Computed values

1. As2O2Te [I4/mmm]: RPA@r2SCAN ΔH$_f$ -0.4 eV atom⁻¹
2. ordered Be$_2$Zr$_{0.5}$Ti$_{0.5}$ [Immm], (001) in-plane biaxial strain of +0.5%: DFT-PBEsol volume per atom 12 Å3/atom
3. SrMgSi3 [I-4m2]: DFT-PBEsol lowest ω$_{opt}$(Γ) (< 0 if imaginary) 114.5 cm-1, e-ph resistivity at room temperature (I ∥ ab) 37.21 μΩ·cm, phonon resistivity ρ$_{ph}$ parallel to c at room temperature 44.90 μΩ·cm, electron-phonon coupling constant λ 0.723, conduction-electron mean free path at room temperature 4.842 nm
4. Cs$_6$OTe$_2$ [Fm$\bar{3}$m]: DFT-HSE06 ΔH$_f$ -1.1 eV atom⁻¹
5. Y$_3$PdZn$_2$ [P$\bar{3}$m1]: WC average DOS within approximately ±0.2 eV of the Fermi level 0.584 states/eV per atom
6. La2PdZnAs2O2 [P-4m2], +2.4% biaxial strain in the (110) plane, other dimensions held: MACE-MPA-0 (machine-learned potential) lowest ω$_{opt}$(Γ) (< 0 if imaginary) 34.87 cm-1
7. SrPtGe$_3$ [Fmm2]: r2SCAN+SOC volume per atom 21 Å3/atom
8. NbRh$_2$Cu [P4/mmm]: DFT-HSE06 volume per atom 14 Å3/atom
9. ZrSe3 [P21/m], +3% biaxial strain in the (001) plane, other dimensions held: vdW-DF-cx calculated lowest direct band-gap energy E$_{dir}$ 0.830 eV
10. Ba3SiS4O [R3m]: r2SCAN+D3(BJ)-ATM ΔH$_f$ -2.2 eV atom⁻¹
11. PtZnSi4N4 [P42/mcm]: r2SCAN+rVV10 (remark: doubtful) hole eff. mass (directional harmonic avg.) 2.670 m_e
12. In$_3$AsSb$_2$ [P$\bar{3}$m1]: DFT-PBEsol bulk elastic modulus 60 GPa